According to GGA-PBE, the (110) surface of Ti2GaAl in P4/mmm (8.0 Å film) has a γ$_{surf}$ of 1.6 J/m2.
According to r2SCAN+D3(BJ), the point defect $\mathrm{S_{Sb}}$ (site 5 of 5) in ordered In$_{0.2}$Al$_{0.8}$Sb in Cm (1 in 15) (remark: doubtful) has a net magnetic moment of the simulation cell (spin only) of 0.122 μ_B and a highest spin moment of any atom of 0.027 μ_B.
According to r²SCAN, the point defect $\mathrm{S_{P}}$ (site 2 of 2) in TiP-type hafnium monophosphide in P6$_3$/mmc (1 in 16) has a ΔE$_{sub}$ of 0.0 eV.
According to PET-OMat-S+D3(BJ) (machine-learned potential), Bi2Se2S in P2/m has a mixing energy relative to Bi$_2$S$_3$ and Bi$_2$Se$_3$ in the R$\bar{3}$m structure of 11.60 meV/atom.
At the GGA-PBEsol level, ordered In$_{0.5}$Ga$_{0.5}$Sb$_{0.5}$As$_{0.5}$(11$\bar{2}$0) in P3m1 (8.5 Å film) shows an EA of 3.9 eV.
At the GGA-PBEsol level, the point defect $\mathrm{Zn_{Al}}$ in Al$_2$CMo$_4$N in P$\bar{3}$m1 (25% Zn) shows a D(E) averaged from about 0.4 eV below to about 0.4 eV above E$_F$ of 0.703 states/eV per atom.
At the GGA-PBE level, Ga$_2$NP(11$\bar{2}$0) in P3m1 (5.3 Å film) shows an IP of 5.4 eV.
According to rSCAN, the point defect $\mathrm{Hg_{Ga}}$ (4-fold site) in GaInO$_3$ in P1 (1 in 6) (remark: doubtful: it includes the strain energy of another functional's geometry) has a ΔE$_{sub}$ of 5.8 eV.